Simulation summary

* CoMo(OH)₆ in No. 1: r2SCAN+U+rVV10 E$_{f}$ -1.27 eV atom⁻¹
* Hg2WO4 in Pc: r2SCAN+U E$_{f}$ -1.42 eV atom⁻¹; vs measured: Hg2WO4 (phase not stated): formation enthalpy = -958 kJ/mol (298 K)
* SrCaY2O5 in Cmcm: DFT-PBE E$_{f}$ -3.23 eV atom⁻¹
* tetragonal FeCuLaSrO$_{5}$ in P4mm: r2SCAN+U E$_{f}$ -2.44 eV atom⁻¹
* hexagonal Pb$_{3}$IrLa$_{5}$ in P6$_{3}$/mcm: DFT-PBE E$_{f}$ -0.66 eV atom⁻¹
* cubic Ni$_{21}$Np$_{2}$B$_{6}$ in Fm$\bar{3}$m: DFT (r2SCAN) E$_{f}$ -0.28 eV atom⁻¹
* monoclinic V$_{3}$RbO$_{6}$ in C2/m: r2SCAN+U E$_{f}$ -2.42 eV atom⁻¹
* orthorhombic AlRb$_{2}$S$_{2}$I in Ama2: HSEsol E$_{f}$ -1.48 eV atom⁻¹